When Th8SbAs3O4N4 (space group P3m1, #156) is calculated with r2SCAN+rVV10, the mass density is 9.55 g/cm³ and the atomization energy per atom is 7.17 eV atom⁻¹.